Simulation summary

We ran r2SCAN with semicore states on an O atom (bonded to 1 Ga and 2 Zn at 1.79 to 1.93 Å) in amorphous indium gallium zinc oxide with an atomic ratio of In:Ga:Zn = 1:3:6 (defect-free, melt-quenched sample 5) (remark: such values missed their lab check; a learned potential made the glass) and found that its quadrupole coupling C_Q of ¹⁷O is 5.27 MHz. We ran r2SCAN on an O atom (bonded to 3 In and 1 Zn; 3.23 Å from the defect) at interstitial H (charge +1; as a hydroxyl; nearest metals Zn at 2.4 Å, Zn at 2.5 Å, Zn at 2.6 Å, Zn at 2.7 Å and In at 2.7 Å) in amorphous In-Zn mixed oxide with a molar In-to-Zn ratio of 1:2 (remark: such values missed their lab check; a learned potential made the glass; the sign means little, as η is near 1) and found that its quadrupole coupling C_Q of ¹⁷O is -1.47 MHz and its field-gradient asymmetry η is 0.94. When an O atom (bonded to 4 In; 2.99 Å from the defect) at an O vacancy holding one H (charge -1; as H on metal; the missing O was bonded to 4 In; nearest metals In at 1.9 Å, In at 2.0 Å, In at 2.3 Å, In at 2.9 Å and Zn at 3.7 Å) in amorphous In-Zn mixed oxide with a molar In-to-Zn ratio of 5:1 is calculated with HSE06 on r2SCAN geometries (remark: such values missed their lab check; a learned potential made the glass; it may ionize in a larger cell; metals trap two of the electrons, and in HSE06 such forms are almost never as stable as charge +1), the quadrupole coupling C_Q of ¹⁷O is -2.25 MHz. When an O atom (bonded to 2 Ga and 1 Zn; 3.58 Å from the defect) at interstitial H (charge +1; as a hydroxyl; nearest metals Ga at 2.3 Å, Zn at 2.6 Å, Zn at 2.6 Å, Ga at 3.0 Å and Zn at 3.3 Å) in amorphous Ga-Zn mixed oxide with a molar Ga-to-Zn ratio of 2:1 is calculated with HSE06 on r2SCAN geometries (remark: such values missed their lab check; a learned potential made the glass), the quadrupole coupling C_Q of ¹⁷O is 4.30 MHz. We ran r2SCAN on an O atom (bonded to 1 In and 2 Ga; 3.70 Å from the defect) at interstitial H (charge +1; as a hydroxyl; nearest metals Ga at 2.5 Å, Ga at 2.5 Å, Zn at 2.6 Å, In at 2.7 Å and In at 2.7 Å) in amorphous indium gallium zinc oxide with an atomic ratio of In:Ga:Zn = 2:1:2 (remark: such values missed their lab check; a learned potential made the glass; includes a lasting rearrangement of the glass) and found that its quadrupole coupling C_Q of ¹⁷O is 5.48 MHz and its field-gradient asymmetry η is 0.05. We ran HSE06 on r2SCAN geometries on an O atom (bonded to 3 In and 1 Ga; to 2 In and 1 Ga without the defect; 3.33 Å from the defect) at an O vacancy holding one H (charge -1; as H on metal; the missing O was bonded to 2 In and 1 Ga; nearest metals Ga at 1.5 Å, In at 1.8 Å, In at 2.3 Å, Ga at 3.0 Å and Ga at 3.3 Å) in amorphous In-Ga mixed oxide with a molar In-to-Ga ratio of 1:1 (remark: such values missed their lab check; a learned potential made the glass; it may ionize in a larger cell; metals trap two of the electrons, and in HSE06 such forms are almost never as stable as charge +1) and found that its quadrupole coupling C_Q of ¹⁷O is 4.07 MHz. When an O atom (bonded to 3 Ga at 1.82 to 1.93 Å) in amorphous In-Ga oxide (In:Ga = 1:5) (defect-free, quenched sample 8) is calculated with r2SCAN with semicore states (remark: such values missed their lab check; a learned potential made the glass), the quadrupole coupling C_Q of ¹⁷O is 5.64 MHz. When an O atom (bonded to 3 In and 1 Zn at 2.08 to 2.34 Å) in amorphous indium gallium zinc oxide with an atomic ratio of In:Ga:Zn = 4:1:1 (defect-free, melt-quenched sample 5) is calculated with r2SCAN with semicore states (remark: such values missed their lab check; a learned potential made the glass), the quadrupole coupling C_Q of ¹⁷O is -2.77 MHz. We ran r2SCAN with semicore states on an O atom (bonded to 4 In at 2.16 to 2.24 Å) in amorphous form of In2O3 (defect-free, melt-quenched sample 7) (remark: such values missed their lab check; a learned potential made the glass) and found that its quadrupole coupling C_Q of ¹⁷O is 2.96 MHz. We ran LAK on r2SCAN geometries on an O atom (bonded to 1 Ga and 3 Zn; 3.59 Å from the defect) at an O vacancy (charge 0; the missing O was bonded to 3 Zn; nearest metals Zn at 1.6 Å, Zn at 1.7 Å, Zn at 2.1 Å, Zn at 3.0 Å and Zn at 3.0 Å) in amorphous In-Ga-Zn oxide (In:Ga:Zn = 1:1:4) (remark: such values missed their lab check; a learned potential made the glass) and found that its quadrupole coupling C_Q of ¹⁷O is 3.91 MHz. When an O atom (bonded to 2 Ga and 1 Zn; 3.03 Å from the defect) at an O vacancy with one H 2.2 Å away (charge -1; as H on metal; the missing O was bonded to 1 In, 1 Ga and 1 Zn; the metals nearest to the vacant site are In at 1.6 Å, Ga at 1.7 Å, Zn at 2.5 Å, Zn at 2.7 Å and Ga at 3.7 Å) in amorphous InGaZnO4 is calculated with HSE06 on r2SCAN geometries (remark: such values missed their lab check; a learned potential made the glass; metals trap two of the electrons, and in HSE06 such forms are almost never as stable as charge +1), the quadrupole coupling C_Q of ¹⁷O is 4.91 MHz. When an O atom (bonded to 2 In and 1 Ga at 1.82 to 2.09 Å) in amorphous indium gallium zinc oxide with an atomic ratio of In:Ga:Zn = 3:1:1 (defect-free, melt-quenched sample 7) is calculated with r2SCAN with semicore states (remark: such values missed their lab check; a learned potential made the glass), the quadrupole coupling C_Q of ¹⁷O is 5.08 MHz. When an O atom (bonded to 1 In and 3 Zn at 1.91 to 2.05 Å) in amorphous In-Ga-Zn oxide (In:Ga:Zn = 5:1:6) (defect-free, quenched sample 7) is calculated with r2SCAN with semicore states (remark: such values missed their lab check; a learned potential made the glass), the quadrupole coupling C_Q of ¹⁷O is -2.97 MHz. When an O atom (bonded to 1 In, 1 Ga and 1 Zn at 1.81 to 2.11 Å) (the higher in coupling of 2 such) in amorphous indium gallium zinc oxide with an atomic ratio of In:Ga:Zn = 1:2:1 (defect-free, melt-quenched sample 7) is calculated with r2SCAN with semicore states (remark: such values missed their lab check; a learned potential made the glass), the quadrupole coupling C_Q of ¹⁷O is 5.23 MHz. We ran r2SCAN on an O atom (bonded to 1 In and 3 Zn; 3.09 Å from the defect) at interstitial H (charge -1; as H on metal; nearest metals Zn at 1.6 Å, In at 2.0 Å, Zn at 2.7 Å, Zn at 2.8 Å and Zn at 3.1 Å) in amorphous indium gallium zinc oxide with an atomic ratio of In:Ga:Zn = 4:2:3 (remark: such values missed their lab check; a learned potential made the glass; usually not the lowest form at this charge; includes a lasting rearrangement of the glass) and found that its quadrupole coupling C_Q of ¹⁷O is 2.89 MHz and its field-gradient asymmetry η is 0.57. We ran r2SCAN on an O atom (neighbours Ga at 1.87 Å (which has 4 O), Zn at 2.00 Å (4 O), Zn at 2.01 Å (4 O), In at 2.23 Å (3 O); 3.14 Å from the defect) at an O vacancy holding one H (charge -1; as H on metal; the missing O was bonded to 2 In and 2 Zn; nearest metals Zn at 1.8 Å, Zn at 1.9 Å, In at 2.4 Å, In at 3.1 Å and Zn at 3.5 Å) in amorphous indium gallium zinc oxide with an atomic ratio of In:Ga:Zn = 2:1:3 (remark: such values missed their lab check; a learned potential made the glass; the structure isn't a minimum in HSE06; it may ionize in a larger cell; metals trap two of the electrons, and in HSE06 such forms are almost never as stable as charge +1) and found that its quadrupole coupling C_Q of ¹⁷O is -2.26 MHz and its field-gradient asymmetry η is 0.62. We ran r2SCAN on an O atom (bonded to 1 In and 2 Ga; to 2 In and 2 Ga without the defect; 2.61 Å from the defect) at interstitial H (charge -1; as a hydroxyl; nearest metals In at 2.6 Å, In at 2.6 Å, In at 2.6 Å, Ga at 2.8 Å and In at 2.9 Å) in amorphous In-Ga mixed oxide with a molar In-to-Ga ratio of 2:1 (remark: such values missed their lab check; a learned potential made the glass; it may ionize in a larger cell; metals trap two of the electrons, and in HSE06 such forms are almost never as stable as charge +1) and found that its quadrupole coupling C_Q of ¹⁷O is 5.15 MHz and its field-gradient asymmetry η is 0.24. We ran r2SCAN with semicore states on an O atom (bonded to 3 Ga at 1.82 to 2.01 Å) in amorphous In-Ga mixed oxide with a molar In-to-Ga ratio of 1:2 (defect-free, melt-quenched sample 5) (remark: such values missed their lab check; a learned potential made the glass) and found that its quadrupole coupling C_Q of ¹⁷O is 4.50 MHz. We ran r2SCAN on an O atom (bonded to 3 In and 1 Zn; 3.62 Å from the defect) at an O vacancy (charge +2; the missing O was bonded to 1 In, 1 Ga and 1 Zn; nearest metals In at 2.2 Å, Ga at 2.5 Å, Zn at 2.7 Å, Zn at 2.7 Å and In at 3.5 Å) in amorphous indium gallium zinc oxide with an atomic ratio of In:Ga:Zn = 3:2:1 (remark: such values missed their lab check; a learned potential made the glass) and found that its quadrupole coupling C_Q of ¹⁷O is 3.74 MHz and its field-gradient asymmetry η is 0.56. When an O atom (bonded to 3 Ga; 3.27 Å from the defect) at interstitial H (charge -1; as a hydroxyl; nearest metals Ga at 2.5 Å, Ga at 2.5 Å, Ga at 2.7 Å, Ga at 3.2 Å and Ga at 3.2 Å) in amorphous form of Ga2O3 is calculated with r2SCAN (remark: such values missed their lab check; a learned potential made the glass; metals trap two of the electrons), the quadrupole coupling C_Q of ¹⁷O is 6.06 MHz and the field-gradient asymmetry η is 0.12. We ran LAK on r2SCAN geometries on an O atom (bonded to 3 Ga at 1.91 to 2.09 Å) in amorphous Ga-Zn mixed oxide with a molar Ga-to-Zn ratio of 5:1 (defect-free, melt-quenched sample 8) (remark: such values missed their lab check; a learned potential made the glass) and found that its quadrupole coupling C_Q of ¹⁷O is 2.40 MHz. When an O atom (bonded to 2 In and 1 Zn at 2.04 to 2.12 Å) in amorphous In-Zn mixed oxide with a molar In-to-Zn ratio of 2:1 (defect-free, melt-quenched sample 4) is calculated with r2SCAN with semicore states (remark: such values missed their lab check; a learned potential made the glass; the sign means little, as η is near 1), the quadrupole coupling C_Q of ¹⁷O is 5.01 MHz. We ran LAK on r2SCAN geometries on an O atom (bonded to 1 In and 2 Ga; 3.59 Å from the defect) at an O vacancy (charge +2; the missing O was bonded to 2 In, 1 Ga and 1 Zn; nearest metals In at 2.3 Å, Zn at 2.3 Å, In at 2.9 Å, Ga at 2.9 Å and Ga at 3.4 Å) in amorphous indium gallium zinc oxide with an atomic ratio of In:Ga:Zn = 2:3:1 (remark: such values missed their lab check; a learned potential made the glass) and found that its quadrupole coupling C_Q of ¹⁷O is 5.60 MHz. We ran LAK on r2SCAN geometries on an O atom (bonded to 1 In, 1 Ga and 1 Zn at 1.78 to 2.09 Å) in amorphous indium gallium zinc oxide with an atomic ratio of In:Ga:Zn = 1:4:1 (defect-free, melt-quenched sample 5) (remark: such values missed their lab check; a learned potential made the glass) and found that its quadrupole coupling C_Q of ¹⁷O is -4.25 MHz.